GGA-PBEsol predicts that tetragonal Ti2NiAg (P4/mmm) has a resistivity times mean free path, ρλ (mean over directions) of 6.745 10⁻¹⁶ Ω m², a resistivity times mean free path, ρλ (in the basal plane) of 5.941 10⁻¹⁶ Ω m², a resistivity times mean free path, ρλ (along c) of 9.248 10⁻¹⁶ Ω m², a Poisson's ratio (Hill average) of 0.347, a longitudinal speed of sound in a polycrystal of 5.253 km/s and a transverse speed of sound in a polycrystal of 2.541 km/s. GGA-PBEsol gives TiVAl2 (I4/mmm) a resistivity times mean free path, ρλ (mean over directions) of 10.56 10⁻¹⁶ Ω m², a resistivity times mean free path, ρλ (in the basal plane) of 11.01 10⁻¹⁶ Ω m², a resistivity times mean free path, ρλ (along c) of 9.755 10⁻¹⁶ Ω m² and a Poisson's ratio (Hill average) of 0.291.